## AsIr2O8P (space group Imm2)
MACE-MPA-0 (machine-learned potential) results
remark: doubtful: the cell and its end members may not have kept one structure
energy relative to the composition-weighted average of IrAsO4 and IrPO4 in their I41md forms: -5.882 meV/atom